GGA-PBEsol run on CrN in I4/mmm, O substituting for N, 1 in 16 (remark: doubtful) finished: density of states within about 0.4 eV of the Fermi energy = 0.630 states/eV per atom, spin polarisation in the vicinity of the Fermi level = 0.69 %
SevenNet-0 (machine-learned potential) run on rhombohedral ordered Sn0.25Si0.25Ge0.5 in R3m, neutral Ge antisite on the Si site, 28-atom host supercell, chemical potentials taken from the elemental phases finished: energy of formation = -0.09 eV
r2SCAN+rVV10 run on cubic YPtBi in F-43m, neutral missing Y atom, 24-atom host supercell, chemical potentials taken from the elemental phases (remark: doubtful) finished: energy of formation = 4.64 eV
GGA-PBEsol run on orthorhombic NiSi in Pmmn, neutral Si antisite on the Ni site, Ni-rich limit, 32-atom supercell finished: energy of formation = 4.37 eV
GGA-PBE run on trigonal Mg2Cd4SSe5 in P3m1 finished: formation energy from the elements = -0.84 eV atom⁻¹
LDA run on In, film with its surfaces parallel to the (0001) planes, roughly 14 Å in thickness, outermost In sites occupied by Ag (remark: doubtful) finished: density of states within about 0.2 eV of the Fermi energy = 0.317 states/eV per atom
r²SCAN run on rhombohedral LiAgTa2O6 in R32 finished: electron effective mass m* = 0.61 mₑ
GGA-PBEsol run on Mg2SnGe5O8 in Pm (remark: doubtful) finished: hole effective mass mh* harmonically averaged over directions = 1.166 mₑ
r²SCAN run on monoclinic Cu2SnS3, (0 1 0)-oriented surface, 11.4 Å thick film (remark: doubtful: it includes the strain energy of another functional's geometry) finished: surface energy per unit area = 0.51 J/m2
r²SCAN run on cubic perovskite SrTiO3, neutral missing Sr atom, simulation box of 35 atoms (remark: doubtful) finished: net magnetic moment of the simulation cell (spin only) = 2 μ_B
r²SCAN run on monoclinic Sn3GeSi8 in Cm (remark: doubtful: it includes the strain energy of another functional's geometry) finished: formation energy from the elements = 0.13 eV atom⁻¹
PET-OMat-S (machine-learned potential) run on cubic RuRhAgAl in F-43m (remark: without LO-TO splitting) finished: highest-frequency Γ mode without LO–TO splitting = 255 cm^-1